Calculated properties

bare tungsten(110), reaction [Cl]* + Hf(NMe2)4 → NMe2* + [Cl]Hf(NMe2)3 (Hf(NMe2)4 = tetrakis(dimethylamido)hafnium) at a full inhibitor layer of trichloro(propyl)silane (bound by Si(nPr)Cl3 → SiC3H7* + 3 Cl*; 1.3 per nm²), cell footprint 1.48 nm², gas pressure set to 10 Pa by transition-state theory on optB88-vdW//r2SCAN+rVV10 (remark: not checked against measurements; from a constrained structure, not a true saddle; with estimated vibrations) → common logarithm of the net per-site reaction rate in s⁻¹ at 150 °C, competition from other reactions ignored 4.0, common logarithm of the net per-site reaction rate in s⁻¹ at 250 °C, competition from other reactions ignored 2.4, common logarithm of the net per-site reaction rate in s⁻¹ at 350 °C, competition from other reactions ignored 1.0